Simulation summary

r2SCAN ΔSCF on r2SCAN+rVV10 geometries predicts that an N atom (in C6H6N; bonded to H and C, and to 2 La of the surface) of the adsorbed product of the step OH* + aniline → NHPh* + H2O on hydroxylated hexagonal La2O3(0001) surface at a coverage of 10.0 OH nm⁻² (coverage 0.83 per nm²) (remark: its lab check passed, but had no case like this; one of several forms of this termination; the surface is metastable, as it has a lower form; the product may have lower forms; a little less sure, as it converged slowly) has a N 1s binding energy (referenced to the vacuum level of the adsorbate-free surface, calibrated to one measured line) of 400.78 eV.

optB88-vdW//rev-vdW-DF2 predicts that the reaction Ni(EtCp)2(g) + 2 SiH3CH3(g) → NiSi2(s) + 2 cyclo[C(CHCH3)CHCHCHCH](g) + 3 H2(g) + 2 CH4(g) (remark: this method missed its lab check, putting depositions too far uphill) has a reaction energy without zero-point or thermal corrections of -0.23 eV, a thermodynamic driving force as ΔG of reaction at 200 °C, each gas at 1 bar of -2.77 eV, a thermodynamic driving force as ΔG of reaction at 300 °C, each gas at 1 bar of -3.24 eV and a thermodynamic driving force as ΔG of reaction at 400 °C, each gas at 1 bar of -3.71 eV.

r²SCAN predicts that Rh (space group Fm-3m) (in uniaxial strain normal to (110), lateral lattice held) (remark: run without spin, though a magnetic state lies lower at the highest stress; past the first instability in r2SCAN) has a length of the most stretched Rh–Rh bond at 12% tensile strain of 3.010 Å, a length of the most stretched Rh–Rh bond at 15% tensile strain of 3.090 Å, a length of the most stretched Rh–Rh bond at 18% tensile strain of 3.171 Å, a length of the most stretched Rh–Rh bond at 21% tensile strain of 3.251 Å, a length of the most stretched Rh–Rh bond at 24% tensile strain of 3.332 Å and a length of the most stretched Rh–Rh bond at 27% tensile strain of 3.413 Å.

DD-r2SCAN predicts that iron replacing yttrium (Fe_{Y}) in cubic Y2O3 (space group Ia-3) (in its lowest form at each charge) (remark: the supercell may bias an open shell's anisotropy; not checked against measurements) has a (dE_f/dε_∥)_min over orientations, (001) biaxial strain, tension positive, q = +1, E_F = E_VBM of 110 meV/%, a (dE_f/dε_∥)_max over orientations, (001) biaxial strain, tension positive, q = +1, E_F = E_VBM of 168 meV/%, a lowest slope of formation energy vs. tensile strain among defect orientations, uniaxial stress along [110], charge +1, Fermi level at the valence band maximum of 23 meV/% and an upper limit over orientations of the formation energy vs. tensile strain slope, uniaxial stress along [110], charge +1, Fermi energy at the valence band edge of 113 meV/%.

r2SCAN ΔSCF on r2SCAN+rVV10 geometries predicts that a surface Ga atom (bonded to 3 O, and to N of the adsorbate; 1.1 Å below the adsorbate-free surface's top heavy atom) beside intact adsorbed SiH2(NHtBu)2 on amorphous InGaZnO4 with 6.9 OH groups/nm² (coverage 0.43 per nm²) (remark: its lab check passed, but had no case like this; one small patch, and a learned potential made the glass; the surface is metastable, as it has a lower form; its calibration, in a metal, may not carry over; a bond of the surface opens) has a Ga 2p3/2 binding energy (referenced to the vacuum level of the adsorbate-free surface, calibrated to one measured line) of 1122.28 eV.

TASK on r2SCAN geometries predicts that rutile GeO2 (P42/mnm) with Hf at 6.25% of the Ge positions and a dopant density of 2.2 × 10²¹ /cm³ (periodic array of neutral dopants, at the undoped r2SCAN lattice, no spin-orbit coupling) (remark: not checked against measurements) has a mean E − E_VBM of the Hf d level in the CB of 6.62 eV, a conduction-band Hf d-level bottom (VBM set to zero) of 5.51 eV, a Hf d-level top in the CB (relative to VBM) of 7.78 eV, an occupancy of the Hf d level in the conduction band of 0.0 % and a weight on the Hf site of the Hf d level in the CB of 51 %.

RPBE predicts that Cu self-diffusion along the coincidence interface of Cu(111) with O-terminated α-Al2O3(0001) (matched at 13:4 surface cells, rotated by 13.9°, Al2O3 strained by -4.2% and -4.2%) (remark: the same calculation in r2SCAN missed its lab check; an idealized interface; may depend on the cell's width; not relaxed in its magnetic state) has an energy required to form a Cu vacancy of 0.41 eV and a formation energy E_f of the Cu self-interstitial defect of 1.07 eV.

HSE06 on r2SCAN+rVV10 geometries predicts that GaN, layered hexagonal, buckling suppressed by constraint, cation-site dopants Ca (16.7%) and Nb (8.33%) (stress-free, one quasi-random Ga36Ca8Nb4N48 cell) (remark: not checked against measurements) has a VBM relative to wurtzite, aligned at the anions of 0.17 eV and a ΔE_c relative to wurtzite (anion-aligned) of -0.31 eV.

RPBE ΔSCF on r2SCAN+rVV10 geometries gives a C atom (in a molecule with no bond to the surface; bonded to 3 C) of intact adsorbed benzaldehyde on H-covered Ru(0001) (θ = 1 ML, fcc sites) (coverage 0.99 per nm²) (remark: not checked against measurements; a charge-transfer final state, so the main line may lie higher) a core-level C 1s binding-energy shift (relative to C bonded to 3 C in gaseous benzaldehyde, after adding the adsorbate-free surface's work function) of -1.60 eV.

optB88-vdW on rev-vdW-DF2 geometries predicts that an ordered monolayer of the aminosilane C8H21NSi (O-H* + R-SiMe2(NMe2) → O-SiMe2R* + HNMe2, R = butyl) on hydroxylated wurtzite ZnO(0001), with 5.6 bridging OH per nm² (2.22 molecules per nm², 2 per cell) (remark: this kind of calculation missed its lab check; the polar slab has an unscreened field; such changes were mostly too negative) has a coating-induced work function change Δφ from the vacuum level shift under flat-band conditions of 0.67 eV.

HSE gives cobalt replacing titanium (Co_{Ti}) in tetragonal SrTiO3 (space group I4/mcm) (charge +1, spin 1, about C1 symmetry, nucleus: O with 1 Co at 1.75 Å, 1 Ti at 2.27 Å and 4 Sr at 2.66 to 2.83 Å, 1.75 Å from the atom with the most spin) (remark: a lower, rearranged state exists; some of the distortion may be the host's own) a l = 1 component of the spin population in the atom's PAW sphere of 0.225 electrons.

HSE gives ruthenium replacing aluminum (Ru_{Al}) in 2H-AlN (charge 0, spin 1/2, about C1 symmetry, nucleus: Al with 4 N at 1.88 to 1.91 Å, 3.21 Å from the atom with the most spin) (remark: the isotropic part lacks core polarization) a principal ²⁷Al hyperfine coupling of smallest magnitude of 9.16 MHz, a ²⁷Al principal hyperfine constant A_ii (middle in magnitude) of 9.60 MHz and an aluminum-27 A-tensor principal value with the largest magnitude of 11.6 MHz.

harmonic transition-state theory on r2SCAN+rVV10//rev-vdW-DF2 gives the reaction Ru(tmm)(CO)3* → Ru(tmm)(CO)2* + CO* on Al-terminated RuAl(100) precovered with 3.1 CH3CH(CH2)CH3 per nm² (1.61 nm² cell, tmm: trimethylenemethane) (remark: the same calculation in rev-vdW-DF2 missed its lab check on clean surfaces' barriers; may be too fast, as any rise to the separated fragments isn't counted) a log10(k_f/s⁻¹) at 200 °C of 8.1, a log10(k_f/s⁻¹) at 300 °C of 8.7 and a log10(k_f/s⁻¹) at 400 °C of 9.1.

r2SCAN+rVV10 predicts that the etch step CF3I(g) → CF2 (near the surface, with no covalent bond to it) + F (on 1 Si) + I (on 1 C and 1 Si) (CF3I breaking its C-I bond) on bare 4H polytype SiC(11-20) (1.07 nm² cell) has a QTAIM charge of the reacting Si atom in the transition state of 2.77 e and a QTAIM charge of the reacting I atom in the transition state of 0.12 e.

ωB97M-V/SMD//B3LYP-D4 gives the second intermediate in the aqueous oxidation of the Si-H bond of Si(OH)-H on an edge of a ten-atom cage cut from silicon and capped with H, as on a (100) face (a cluster model of silicon) by H2O2 with HCl (3 further explicit waters, etchant at 1 mol/L, its parts already together, multistep oxidation; at this point: adduct) a Si(central)–H(leaving) Wiberg index of 0.92, an intrinsic atomic orbital (IAO) charge on the Si center of 0.66 e and an IAO atomic charge on the departing H atom of -0.13 e.

RPBE//rev-vdW-DF2 gives the Langmuir–Hinshelwood step cyclo[CH(O)CH2CH2CHCHCH2CH2CH](a) + O(a) → cyclo[C(O)CH2CH2CHCHCH2CH2CH](a) + OH(a) over Pt(111) (remark: not checked against measurements) a reaction energy at infinite separation of the adsorbed species of -1.05 eV.

r2SCAN+rVV10 predicts that the band of the Si-H stretch of SiH bonded to three Si (2 modes per cell) at the reacting site after the step Ga(CH3)3(g) → Ga(CH3)2* + CH3* (at two bonded surface atoms (bare Si and bare Si)) on Si(110) surface with all other sites capped by H (1.3 nm² cell) (remark: the product may have lower forms) has a d_avg of the bonds involved in the stretching mode of 1.498 Å and a bond-parallel Cartesian force constant k_∥ between the two bonded atoms of 15.4 eV/Å².

r2SCAN with semicore states gives an O atom (bonded to 3 Ga at 1.82 to 1.88 Å) (the higher in coupling of 2 such) in amorphous indium gallium oxide with an atomic In:Ga ratio of 1:5 (defect-free, quenched sample 4) (remark: such values missed their lab check; a learned potential made the glass) a ¹⁷O quadrupole coupling constant (C_Q) of 5.28 MHz.

r²SCAN predicts that molybdenum interstitial migration in hafnon (HfSiO4) (path: the lowest for long-range travel along one line, charge +2) (remark: the supercell may bias an open shell's anisotropy; not checked against measurements) has a lowest eigenvalue of the saddle-point elastic dipole tensor relative to the orientation-averaged ground state (positive for lattice expansion) of -3.7 eV, a middle eigenvalue of ΔP = P_saddle − ⟨P_ground state⟩, with ⟨ ⟩ the average over orientations (positive for lattice expansion) of 3.4 eV and a highest principal value of the activation elastic dipole tensor (saddle point minus orientation-averaged ground state, positive for expansion) of 9.9 eV.

RPBE on rescaled r2SCAN geometries predicts that a freestanding 0.98 nm (100) film of Nb3Al (space group Pm-3n) (7 atomic layers, both faces Al/Nb-terminated) (remark: not checked against measurements) has an excess energy with respect to bulk at 0 K with metallic aluminum as the reference for surplus atoms of 0.399 eV per atom and an excess energy normalised by nominal surface area (T = 0 K, extra atoms referred to aluminum metal) of 1.75 J/m^2.

GGA-PBEsol gives diffusion of the pair of substitutional Ti and a vacancy on Si sites along the (114)[1-10] symmetric tilt grain boundary in C11b WSi2 (remark: not checked against measurements) a defect segregation energy, E_seg, from the WSi2 bulk to the boundary (negative for attraction) of -2.83 eV.

TASK predicts that hydrogen interstitial near the interface between orthorhombic Hf0.5Zr0.5O2(100) and amorphous SiO2 (6.4 Å into the amorphous SiO2 from interface 1, bonded to 1 O at charge +1, bonded to 1 Si at charge -1) (remark: one site in one model; a metastable level in HSE06; the H stays a proton, with its electrons on the stack's own atoms; its depth differs with its charge; the same calculation in HSE06 missed its lab check) has a (0/-1) charge transition level above the VBM of orthorhombic Hf0.5Zr0.5O2 of 3.39 eV.

r2SCAN+rVV10//rev-vdW-DF2 gives TiCl3 adsorbed on Si/Ti-terminated Ti5Si3(0001) (remark: the same calculation in rev-vdW-DF2 missed its lab check; run without spin, with rev-vdW-DF2's change with spin added; the program warned about an electronic state) an adsorption energy ΔE_ads (exothermic negative) of -4.35 eV and an E_form (ref. Ti(s), HCl(g), H2(g)) of -7.39 eV.

HISS gives the lithium–strontium complex (Li_{i}–Sr_{Hf}) in monoclinic HfO2 (net spin 1 μB at charge +2 and 0 μB at charge +1) (remark: the carrier changes its orbital on the way; the host also self-traps holes; from an extrapolated curve; such barriers missed their lab check, and real ones can be far lower) a ΔE_b for hole capture, q = +1 (classical, from potential energy curves along the configuration coordinate) of 0.06 eV.

r2SCAN with a full core hole predicts that an O atom (neighbours Ga at 1.82 Å (which has 4 O), Zn at 1.96 Å (4 O), In at 2.12 Å (6 O)) in amorphous mixed oxide of indium, gallium and zinc in the atomic proportions 2:1:3 (defect-free, quenched sample 7, 1 eV broadening, energy scale calibrated to ZnO's measured peak) (remark: such values missed their lab check; a learned potential made the glass) has an oxygen K-edge photoabsorption onset (defined by σ reaching 0.25 Mb) of 531.84 eV, a center of gravity of the O K-edge absorption from 528 to 548 eV of 538.69 eV, an E_peak (O K-edge XAS, peak 1 of 3) of 533.7 eV, an O K-edge NEXAFS peak energy (2nd peak out of 3) of 537.6 eV and a photon energy at the 3rd of 3 O K-edge absorption maxima of 540.9 eV.

ωB97M-V//ωB97X-D3(BJ) gives the gas-phase ligand exchange SiCl2(CH3)2 + Al(CH3)3 → SiCl(CH3)3 + Al(CH3)2Cl (remark: not checked against measurements) a Δ‡H at 298 K (singlet PES, referenced to separated reactants) of 83.7 kJ/mol.

RPBE//rev-vdW-DF2 predicts that atomic H adsorbed on Al/Rh-terminated RhAl(110) precovered with 15.8 Al per nm² (1.01 nm² cell) (remark: the same calculation in rev-vdW-DF2 missed its lab check on clean surfaces; the surface itself rearranges) has a formation energy w.r.t. H2 gas of -0.07 eV and a change in adsorption energy relative to the clean surface (positive = weaker binding) of 0.29 eV.

r²SCAN gives a Mo atom (bonded to 2 O at 2.16 to 2.27 Å and 9 Mo at 2.66 to 3.24 Å; bonded to the added O; in the electrode's outer plane) at interstitial O (1.5 Å outside the electrode's outer plane) in a stack of monoclinic HfO2(010) between molybdenum(110) electrodes (remark: one small model of the interface) a ground-state Bader charge of Mo of 0.41 e.

ωB97M-V/SMD//B3LYP-D4 gives INT2 of the aqueous Si–N bond cleavage in the Si(NHSiH3)2(NH2)–NHSiH3 silicon nitride model cluster by H3PO4 with H3O⁺ (3 further explicit waters, etchant at 1 mol/L, its parts already together, associative path; at this point: adduct) a Si(central)–N(leaving) Wiberg index of 0.41, an intrinsic atomic orbital (IAO) charge on the Si center of 1.74 e, an IAO atomic charge on the departing N atom of -0.92 e and a Si-O Wiberg bond order (new bond) of 0.62.

PBEsol on HSE06 geometries predicts that the molybdenum interstitial (Mo_{i}) in wurtzite GaN (space group P63mc) (charge +1, spin 1/2, about C3v symmetry, nucleus: Ga with 4 N at 1.92 to 2.00 Å and 1 Mo at 2.69 Å, 2.69 Å from the atom with the most spin, mean of 3 alike) (remark: the sign means little, as η is near 1) has a ⁶⁹Ga quadrupolar coupling constant C_Q of -15.1 MHz.

r2SCAN+rVV10 predicts that a single O adatom on Mg(0001) has a nearest Mg neighbor distance at the minimum-energy binding site of 1.94 Å, an adsorption height at the most stable site, measured from the clean surface's topmost atom of -0.34 Å, an adatom spin moment magnitude (Hirshfeld) at the preferred adsorption site of 0.00 μB and an E_hcp − E_fcc of -0.475 eV.

HSE gives an O vacancy with added N near the interface of HfO2/SiO2 on Si0.75Ge0.25(001) strained to Si (0.1 Å into the amorphous SiO2 from interface 1, the upper (001) face of Si0.75Ge0.25 against SiO2) (remark: one site in one model; shallow levels aren't counted) a thermodynamically stable charge state for E_F at the Si0.75Ge0.25 valence band maximum of 0.00 e and a stable charge state at the CBM of Si0.75Ge0.25 of -1 e.